Calculated properties

[PBE] Ni3Pd in R-3m, no. 166, magnetic ordering: ferromagnetic: formation energy from the elements = 0.07 eV per atom
[SevenNet-l3i5 (machine-learned potential)] 2H-CSi in P6_3mc, no. 186, wurtzite-type initial configuration: formation energy from the elements = -0.27 eV per atom [experiment: CSi (cubic, F-43m): formation enthalpy -66.9 kJ/mol (298 K)]
[PBE] Si3GeO8 in Pmm2: formation energy from the elements = -2.31 eV per atom
[PBEsol+D3] LaSi2Zn2 in Imm2, no. 44 (remark: doubtful: it includes the strain energy of another functional's geometry): formation energy from the elements = -0.41 eV per atom
[PET-MAD-S 1.6 (machine-learned potential)] SbSn2 in P2: formation energy from the elements = 0.14 eV per atom
[PBE] LiNa2S3 in Amm2, no. 38: formation energy from the elements = -0.82 eV per atom
[AM05] Sr2LaRuO6 in R-3 (remark: doubtful: it includes the strain energy of another functional's geometry): formation energy from the elements = -2.42 eV per atom
[r2SCAN] Co3GeMo3Si2Sn in Pm, no. 6 (remark: doubtful: it includes the strain energy of another functional's geometry): formation energy from the elements = -0.01 eV per atom
[LDA] AsGaInSb in R3m, no. 160: formation energy from the elements = -0.19 eV per atom
[PBEsol] Hg4Se3Te in P3m1, no. 156 (remark: doubtful): formation energy from the elements = -0.20 eV per atom
[PBE] Cu17Mn7Pd4 in P4mm, no. 99: formation energy from the elements = 0.02 eV per atom
[PBEsol] SSb4Se in Pc, no. 7: formation energy from the elements = -0.02 eV per atom
[PW91] HfMoCN in P-6: formation energy from the elements = -0.78 eV per atom
[MACE-MPA-0 (machine-learned potential)] Ga3O6Sc in R3, no. 146: formation energy from the elements = -2.38 eV per atom
[PET-OMAD-S (machine-learned potential)] AlGaP2 in P3m1, no. 156: formation energy from the elements = -0.48 eV per atom
[PBE] PbSSeSn, nanosheet (remark: doubtful: it includes the strain energy of another functional's geometry): formation energy from the elements = -0.43 eV per atom
[PBE+D3(BJ)] Mg5S2Se2Te in I-4m2, no. 119: formation energy from the elements = -1.17 eV per atom
[PBEsol] ZnGeN2 in P3m1: formation energy from the elements = -0.11 eV per atom
[r2SCAN] C9Si7 in Pmm2, no. 25 (remark: doubtful: it includes the strain energy of another functional's geometry): formation energy from the elements = 0.79 eV per atom
[PET-OMAD-S+D3(BJ) (machine-learned potential)] Ca2Cl3Br in P-6m2: formation energy from the elements = -2.28 eV per atom
[PBE+D3(BJ)] I2MoN2W in P-6m2, no. 187: formation energy from the elements = 0.42 eV per atom
[optB88-vdW] ClNa (remark: doubtful: it includes the strain energy of another functional's geometry): formation energy from the elements = -2.08 eV per atom [experiment: formation enthalpy -411.15 kJ/mol (298.15 K)]
[LDA] In2NSb in P-4m2, no. 115: formation energy from the elements = 0.13 eV per atom
[PBE] Ba2ScTaO6 in P4/mmm: formation energy from the elements = -3.16 eV per atom
[PBE] FeLa2S6Ti in Fm-3m, no. 225: formation energy from the elements = -1.35 eV per atom
[PBE] Mg3P2 in P-3m1, no. 164: formation energy from the elements = -0.65 eV per atom [experiment: Mg3P2 (Ia-3): formation enthalpy -464.6 kJ/mol (298 K, relative to white phosphorus)]
[SevenNet-l3i5+D3(BJ) (machine-learned potential)] Al2BaO6Sn in R32, no. 155: formation energy from the elements = -2.42 eV per atom
[PET-OMAD-S (machine-learned potential)] Pb3Si3N8 in P-6: formation energy from the elements = 0.03 eV per atom
[PBE] Bi3Ga4InP2 in R3m, no. 160 (remark: doubtful: it includes the strain energy of another functional's geometry): formation energy from the elements = -0.04 eV per atom
[PET-MAD-S 1.6 (machine-learned potential)] Al3B3N5P in P3m1, no. 156 (remark: doubtful: it includes the strain energy of another functional's geometry): formation energy from the elements = -0.45 eV per atom
[r2SCAN] Al2Ga3InP6 in P3m1, no. 156: formation energy from the elements = -0.55 eV per atom
[PBEsol] Rb2Mg5Sn3 in I4/mmm: formation energy from the elements = -0.24 eV per atom